DFT results

Formula & System & Method & Shortest bond from adsorbate N to surface Ag [Å] \\
\hline
NH3 on unpassivated, bare Ag(111) & coverage 0.87 per nm², intact & RPBE & 2.55 \\